r2SCAN+rVV10 gives a single Ru adatom on Pd-substituted Cu(100) (Pd in 1/4 of the top layer) (remark: the added element's arrangement is assumed) a distance to the nearest Cu atom (at its lowest site) of 2.43 Å, a height above the clean surface's outermost atom (at its lowest site) of 1.59 Å, a Bader charge (at its lowest site) of 0.09 e and a magnitude of its Hirshfeld spin moment (at its lowest site) of 2.50 μB.